Computed values

- K<sub>2</sub>MnFeC<sub>6</sub>N<sub>6</sub> in Fm-3m, No. 225: r²SCAN volume 17.8 Å³ per atom
- YCrCo6 in P4/mmm: PET-OMat-S (machine-learned potential) (remark: without LO-TO splitting) highest zone-center phonon 256 cm⁻¹
- Mn<sub>5</sub>Ni in P4/mmm, No. 123: r²SCAN (remark: doubtful) magnetic moment 0.54 μB per atom
- Au<sub>2</sub>HgSiS<sub>3</sub>Te in Cm, No. 8: GGA-PBEsol volume 23.3 Å³ per atom
- SrMnAs<sub>2</sub> in I4/mmm, No. 139, 1.5 GPa: PET-OMat-S (machine-learned potential) volume 21.0 Å³ per atom
- NbCo3B2 in P6/mmm: PET-OMat-S (machine-learned potential) elastic constant C44 186.8 GPa, Poisson's ratio (Hill average) 0.262, longitudinal speed of sound in a polycrystal 7.498 km/s, transverse speed of sound in a polycrystal 4.261 km/s, elastic Debye temperature 656.0 K
- Gd<sub>4</sub>BiSbN<sub>4</sub> in P4/mmm, No. 123, using the Gd<sub>4</sub>BiSbO<sub>4</sub> cell parameters: GGA-PBEsol transverse speed of sound in a polycrystal 1.524 km/s, elastic Debye temperature 187.9 K
- Mn<sub>2</sub>Co<sub>3</sub>In in Cmmm, No. 65: GGA-PBEsol density 9.111 g/cm³, mean distance to the nearest neighbour 2.433 Å, lattice constant a 4.087 Å, lattice constant b 12.18 Å, lattice constant c 2.940 Å, mean distance from the In site to its 14 nearest neighbours 2.711 Å
- YLuC<sub>3</sub>N<sub>6</sub> in R3, No. 146: GGA-PBEsol electron effective mass 1.27 electron masses
- LaTiNi in Pnma: GGA-PBEsol theoretical band gap 0.00 eV
- H<sub>8</sub>NC<sub>3</sub>Cl in P2<sub>1</sub>/c, No. 14, +2.4% [010] uniaxial strain, lateral dimensions fixed: r2SCAN+D3(BJ)-ATM lowest optical phonon at the zone centre (negative if imaginary) 33.80 cm⁻¹, mean electronic relative permittivity 2.454, long-wavelength refractive index (mean over directions) 1.567
- YTi2B2 in I4/mmm, on the lattice of LaTi2B2: TM density of states within about 0.2 eV of the Fermi level 0.905 states/eV per atom
- D022 NbAl<sub>3</sub>: HSE volume 15.7 Å³ per atom
- Sr2Ga2Bi in Cmmm, +2% biaxial strain in the (001) plane: HSEsol+SOC density of states within about 0.2 eV of the Fermi level 0.447 states/eV per atom, energy relative to the unstrained cell 5.706 meV/atom, mean in-plane stress, positive in tension 1.468 GPa
- MgAl<sub>2</sub>SnO<sub>6</sub> in R3, No. 146: GGA-PBEsol volume 9.8 Å³ per atom
- La<sub>2</sub>Ru<sub>3</sub>CoGa<sub>4</sub> in P-4m2, No. 115: HSE volume 18.5 Å³ per atom
- Au<sub>4</sub>Ga in I-42m, No. 121: GGA-PBEsol volume 18.3 Å³ per atom
- CsSnI2Br perovskite in P4/mmm: r²SCAN volume 45.5 Å³ per atom
- NbRu<sub>5</sub>CoAl<sub>5</sub> in I-4m2, No. 119: rev-vdW-DF2 density of states within about 0.4 eV of the Fermi level 0.588 states/eV per atom
- Ga4Al4Sb5As3 in P3m1, -2.25% biaxial strain in the (11-20) plane: r²SCAN volume 25.9 Å³ per atom
- CaSnO<sub>2</sub> in Pmmn, No. 59: LDA (VWN) theoretical band gap 0.69 eV
- V<sub>2</sub>MoGe in Ama2, No. 40: SevenNet-0 (machine-learned potential) shear modulus (Hill average) 56.05 GPa, Young's modulus (Hill average) 153.6 GPa, Poisson's ratio (Hill average) 0.370, longitudinal speed of sound in a polycrystal 5.845 km/s, transverse speed of sound in a polycrystal 2.655 km/s, elastic Debye temperature 368.7 K
- YGaO3 in Pm-3m: DD-RSH-CAM theoretical band gap 5.23 eV
- SnPt<sub>2</sub>SeS<sub>2</sub> in C2/m, No. 12: PET-OMat-S (machine-learned potential) formation energy -0.42 eV per atom
- LiSb<sub>3</sub>O<sub>8</sub> in P2<sub>1</sub>/c, No. 14: GGA-PBEsol (remark: without LO-TO splitting) highest zone-center phonon 781 cm⁻¹
- Mg3Cu4In in I4/mmm: r²SCAN formation energy -0.08 eV per atom
- BeSnPSb in Cc: LMBJ theoretical band gap 0.54 eV
- C<sub>14</sub>H<sub>4</sub>S<sub>12</sub> in P-1, No. 2, +3% [010] uniaxial strain, lateral dimensions fixed: r2SCAN+D3(BJ) (remark: doubtful: the cells may differ in a second way, such as a distortion that only some of them made, so their differences needn't come from the stated change) electron effective mass 2.66 electron masses
- Cu<sub>2</sub>CdHfSe<sub>2</sub>Te<sub>2</sub> in Fmm2, No. 42, using the Cu<sub>2</sub>CdTiSe<sub>2</sub>Te<sub>2</sub> cell parameters: GGA-PBEsol (remark: doubtful) hole mass (harmonic mean over directions) 0.481 m_e
- Na2AgTlF6 in R3, -2% biaxial strain in the (11-20) plane: PET-MAD-S 1.6 (machine-learned potential) energy relative to the unstrained cell 1.832 meV/atom, mean in-plane stress, positive in tension -1.019 GPa
- Pd<sub>2</sub>AuCuSn<sub>4</sub> in P-3m1, No. 164: MACE-MPA-0 (machine-learned potential) elastic constant C44 30.82 GPa, Poisson's ratio (Hill average) 0.379, longitudinal speed of sound in a polycrystal 3.433 km/s, transverse speed of sound in a polycrystal 1.515 km/s, elastic Debye temperature 184.2 K
- MnSe in P-3m1, No. 164, biaxial ε<sub>∥</sub> = +1%, (0001) plane: HSE theoretical band gap 2.75 eV; vs lab value: unstrained MnSe (NaCl type, Fm-3m): band gap = 2.5 eV